Crystal & Space group & Case & Functional & Specific surface energy [J m⁻²] \\
\hline
epsilon-NiIn & P6/mmm & (10-10) surface, ending in half a plane of NiIn over In & DFT-r2SCAN & 1.33 \\